| formula | symmetry | theory | energy separation ΔE to the next valence band [eV] |
|---|---|---|---|
| C18H15ClN2O2S | P-1 | r2SCAN+rVV10 | 0.01 |
| TlSn2(PO4)3 | R-3c | r2SCAN | 0.00 |
| TeSe2O6 | R3 | r2SCAN+rVV10 | 1.97 |
| C7H16N2O4 | P2_1 | r2SCAN+rVV10 | 0.00 |
| ordered BeSe0.5S0.5 | P-4m2 | r2SCAN | 0.00 |
| InHfF5 | P2_1/c | r2SCAN | 0.00 |
| TlZnP3O9 | Pbcm | r2SCAN | 0.00 |
| KSnIO6 | P312 | r2SCAN | 0.00 |